Simulation summary

Q: What does LDA give for CdAt2 in R-3m?
A: The energy of formation is -0.60 eV per atom.